At the r2SCAN+rVV10 level, Cu₃Pd₂La₃ (Cmcm) shows an elastic shear modulus of 18 GPa and a Young's modulus E of 49 GPa.
At the r²SCAN level, LiNb2S4 (P-3m1) shows an elastic shear modulus of 34 GPa and a Young's modulus E of 82 GPa.
At the r²SCAN level, Sc3AuN (Imma) shows an elastic shear modulus of 62 GPa and a Young's modulus E of 159 GPa.
At the r²SCAN level, Cu3BSe4 (I-42m) shows an elastic shear modulus of 29 GPa and a Young's modulus E of 79 GPa.
At the r2SCAN+rVV10 level, InLu (Pm3̄m) shows an elastic shear modulus of 24 GPa and a Young's modulus E of 63 GPa.
According to r²SCAN, tetragonal spinel NbZnLiO₄ has an elastic shear modulus of 52 GPa and a Young's modulus E of 138 GPa.
According to r2SCAN+rVV10, YCu2ScTe4 (P2/m) has an elastic shear modulus of 26 GPa and a Young's modulus E of 66 GPa.
At the r²SCAN level, In7GaO12 (C2/c) shows an elastic shear modulus of 68 GPa and a Young's modulus E of 179 GPa.
According to r2SCAN+rVV10, CdAg₅Mg₂ (P4/mmm) has an elastic shear modulus of 22 GPa and a Young's modulus E of 62 GPa.
According to r²SCAN, Cr₂BaO₄ (Pmmn) has an elastic shear modulus of 50 GPa and a Young's modulus E of 134 GPa.
At the r²SCAN level, LiMgCuAl (F-43m) shows an elastic shear modulus of 53 GPa and a Young's modulus E of 127 GPa.
At the r²SCAN level, Bi₂NiLi (P3̄m1) shows an elastic shear modulus of 25 GPa and a Young's modulus E of 64 GPa.